Calculated properties

r²SCAN+rVV10 run on GaSiAsSe in P63mc finished: bulk modulus B = 35 GPa
r²SCAN run on orthorhombic perovskite CaCoO3 in No. 62 finished: total magnetic moment per atom = 0.00 μB per atom